Task: estimate the DD-RSH-CAM result for Ir_{Cd} in zinc-blende CdS (F-43m).
Answer: r_min(Ir–S), charge state q = 0 2.42 Å and iridium displacement from the lattice site in the 0 charge state 0.03 Å

Q: What does HSE06 give for Ir_{Mo} in rhombohedral MoS₂?
A: The r_min(Ir–S), charge state q = -2 is 2.28 Å and the iridium displacement from the lattice site in the -2 charge state is 0.68 Å.